{"formula": "gas-phase dissociative ionization e⁻ + CrO2H(OiPr) → Cr(O)H(OiPr)⁺ + O + 2 e⁻", "xc": "CCSD(T)//ωB97X-D3(BJ)", "remark": "not checked against measurements; some of this molecule's thresholds have a large triples correction", "thermochemical threshold at 0 K [eV]": 13.88}
{"formula": "Ta2N", "sg": "P-31m", "case": "interstitial Zn", "xc": "r²SCAN", "remark": "not checked against measurements; it pushes an atom of N off its site", "solution energy of Zn relative to bulk Zn [eV]": 5.52}
{"formula": "Re 2-mer on monolayer hexagonal BN", "case": "no reaction with the surface", "xc": "HSE06+D3(BJ)//r²SCAN+rVV10", "remark": "the same calculation in r2SCAN+rVV10 missed its lab check; the flat form may be barely stable, or a saddle", "heaped or upright minus flat-lying energy difference [eV]": -0.27}
{"formula": "aqueous cleavage of the Si-Ge bond of SiH2-Ge on an edge of a ten-atom cage cut from silicon and capped with H, as on a (100) face, with Si elsewhere (a cluster model of SiGe) by HF", "case": "3 added explicit waters, c(etchant) = 1 mol/L, along the associative path", "xc": "PBE0-D3(BJ)/SMD//B3LYP-D4", "remark": "this method missed its lab check; rough, as its top isn't a saddle; ωB97M-V's barriers for Ge and SiGe are far above those from measured etch rates", "ΔG‡ at 25 °C (maximum rise in G from the reactants or any prior minimum) [kJ/mol]": 102.6, "common logarithm of the transition-state theory (TST) rate per bond per second in 1 molar etchant at 25 °C": -5.2}
{"formula": "second intermediate in the aqueous cleavage of the Zr-O bond of ZrF3-OSi(OH)3 (a cluster model of a silicate of Zr) by HF with H3O⁺", "case": "3 further explicit waters, etchant at 1 mol/L, its parts already together, a path on which the metal first binds the new group; at this point: with the bond whole and a new group other than water on the metal", "xc": "ωB97M-V/SMD//B3LYP-D4", "Wiberg bond index of the Zr–O bond to the leaving group": 0.77, "net atomic charge of the zirconium centre from intrinsic atomic orbitals [e]": 1.87, "IAO-derived partial atomic charge on the O being displaced [e]": -0.94}
{"formula": "Ru2Al3", "sg": "I4/mmm, tetragonal", "case": "phosphorus in an interstitial position, most stable position, P coordination: 2 Al + 4 Ru", "xc": "r²SCAN", "minimum P-Al distance [angstrom]": 2.18, "minimum P-Ru distance [angstrom]": 2.23, "P offset from the nearest ideal Al position [angstrom]": 1.54}
{"formula": "a-GaZnO (Ga:Zn = 2:1)", "case": "O atom (bonded to 2 Ga and 1 Zn; 3.07 Å from the defect) at an O vacancy (charge +2; the missing O was bonded to 2 Ga and 1 Zn; nearest metals Ga at 1.8 Å, Zn at 2.3 Å, Ga at 2.4 Å, Ga at 3.1 Å and Ga at 3.1 Å)", "xc": "LAK on r²SCAN geometries", "remark": "such values missed their lab check; a learned potential made the glass", "nuclear quadrupole coupling constant C_Q of ¹⁷O [MHz]": 4.53}
{"formula": "amorphous In-Ga-Zn-O (In:Ga:Zn = 3:2:1)", "case": "O atom (bonded to 2 Ga and 1 Zn; 3.80 Å from the defect) at an O vacancy (charge +2; the missing O was bonded to 2 In, 1 Ga and 1 Zn; nearest metals Ga at 2.0 Å, In at 2.1 Å, Zn at 2.2 Å, In at 2.2 Å and In at 3.4 Å)", "xc": "HSE06 on r²SCAN geometries", "remark": "such values missed their lab check; a learned potential made the glass", "nuclear quadrupole coupling constant C_Q of ¹⁷O [MHz]": 5.46}